Formula  Symmetry  Theory  D(EF) [per eV per atom]
Sc₆AuGa₅  Cmmm, #65  r2SCAN  0.58
MgZn2-type ZrFe₂  -  r2SCAN  0.57
BaNi₂Ga  R3̄m, #166  r2SCAN  0.47
TaV2Se6  C2/m  r2SCAN+rVV10  0.21